{"compound": "α-cristobalite SiO2(101) surface with a coverage of 4.9 Cl/nm²", "system": "etch step (*O)3SiCl + HF(g) + HF(g) → (*O)2SiClF + *OH + HF(g) (HF breaking the Si-O back bond, with a second HF as the proton's relay), 1.63 nm² surface cell", "method": "r2SCAN+rVV10", "remark": "not checked against measurements; a better way to the gas may need less", "desorption energy of the gas-phase product [eV]": 0.21}